First-principles data

With MS-B86bl, we obtain for N incorporated on the S sublattice in a sheet of TaS2 (tantalum disulphide) (7.14% N doping) (remark: doubtful: the average over energy may be far from the value at the Fermi level itself, and can even change the other way) a DOS near EF (about ±0.4 eV) of 0.271 states/eV per atom.